## amorphous SiO2 with 4.1×10¹⁴ OH/cm², reaction [CHO2]* + Mo(CO)6 → [CHO2]Mo(CO)5* + CO at a full inhibitor layer of HCOOH (bound by HCOOH + OH* → CHO2* + H2O; 4.1 per nm²), less one molecule per cell,, supercell area 1.45 nm², p_gas = 10 Pa
transition-state theory on r2SCAN+rVV10 results
remark: not checked against measurements; one patch of a glass that a learned potential made; the slab has a lower form; with estimated vibrations
E_a,des of the gaseous product at 250 °C (Arrhenius): 0.06 eV
log10 A (s⁻¹) for desorption of the gaseous product at 250 °C: 13.5
log10 k_des (k_des in s⁻¹) for the gaseous product at 250 °C: 12.9